Simulation summary

PBEsol run on TiV2Se6, point defect Ti(V) (q = 0) in a sheet, supercell size: 27 atoms finished: work function = 5.18 eV
PBEsol run on RuCoCu2 (P4/mmm), (110) surface, 8.8 Å film finished: work function = 4.79 eV
HISS run on Hf5Rh4Zn(1 1 0) surface (P4/mmm), d_slab = 9.3 Å finished: work function = 4.15 eV
PBEsol run on MgY2Rh3(10-10) surface (P-3m1), d_slab = 4.0 Å finished: work function = 3.07 eV
r2SCAN run on BaInTeO6 (P312), (11-20) surface, 8.2 Å film finished: work function = 7.28 eV
LDA run on SrMg2AuGa (I4mm), (100) surface, 8.9 Å film finished: work function = 3.58 eV
WC run on WRu6Al5 (Cmmm), (010) surface, 12.7 Å film finished: work function = 4.57 eV
BEEF-vdW run on Ra2AuO3 (Immm), (100) surface, 7.7 Å film finished: work function = 2.43 eV
MS-B86bl run on YScPd2, (110) film, about 7 Å thick, with Pt for the outermost Pd finished: work function = 3.27 eV
PBEsol run on Ag2TeI4 (I4/m), (100) surface, 4.0 Å film (remark: doubtful) finished: work function = 5.55 eV
HSE06 run on Zr2CuZn6(0001) surface (P-3m1), d_slab = 11.0 Å finished: work function = 4.38 eV
r2SCAN+SOC run on Y4CuIn(0 1 0) surface (P21/m), d_slab = 10.4 Å finished: work function = 2.59 eV
PBEsol run on Ag2Cu3In(0 1 0) surface (Cm), d_slab = 7.6 Å finished: work function = 4.31 eV
r2SCAN run on ScSbSe(1 1 0) surface (P4/nmm), d_slab = 5.4 Å finished: work function = 3.46 eV
mBEEF run on YZrPSe(11-20) surface (R3m), d_slab = 7.5 Å finished: work function = 3.27 eV
r2SCAN run on In3Se2S2 (C2/m), (001) surface, 19.9 Å film finished: work function = 4.65 eV